Simulation summary

| crystal | symmetry | case | functional | surface energy per unit area [J/m2] |
|---|---|---|---|---|
| ordered GaAs0.8Sb0.2 | R3m, no. 160 | (11-20)-oriented surface, 6.2 Å film | SevenNet-0 (machine-learned potential) | 0.47 |